First-principles data

crystal; system; functional; remark; log10(R_Mo(110)/R_SiO2) for uptake at 150 °C
bare Mo(110) versus amorphous SiO2 with 4.1 OH per nm²; "initial uptake of tricarbonyl(cycloheptatriene)molybdenum after the inhibitor acetylacetone (enol) (100 Pa; a full layer wherever it stays), precursor at 10 Pa"; transition-state theory on r2SCAN+rVV10 (no better than guessing on published processes); "this method missed its lab check on sticking probabilities; first steps on ideal surfaces, not a film's selectivity; one patch of a glass that a learned potential made; the slab has a lower form; this approach missed its lab check on selectivity; uptake on Mo(110) may be too high; uptake on SiO2 may be too low"; -20.4